When cubic Lu3InS [Pm-3m] is calculated with DFT-PBEsol, the formation energy is -0.83 eV/atom. We ran rVV10 on orthorhombic ZnGa2SnN4 [Pmm2] (remark: doubtful: it includes the strain energy of another functional's geometry) and found that its formation energy is -0.20 eV/atom.